First-principles data

When the CaSnO₃/SrTiO₃ heterojunction on a (001) SrTiO₃ substrate is calculated with a dielectric-dependent hybrid+SOC (remark: this method failed a lab check: barrier for electrons), the electron barrier from the first layer into the second is -0.633 eV.

We ran r2SCAN on ZrGe₂ on an AlP (110) substrate and found that its interface energy is 0.76 J/m².

We ran r2SCAN+rVV10 on the Sr₃P₂O₈ (0001)/Si (100) interface and found that its work of separation is 0.59 J/m², its shortest distance across is 1.75 Å and its interface dipole is -3.04 eV.

We ran r2SCAN+rVV10 on the AlInP₂ (112) [zincblende (110)]/hexagonal MoS₂ (0001) interface and found that its work of separation is 0.27 J/m², its shortest distance across is 3.28 Å and its interface dipole is -0.05 eV.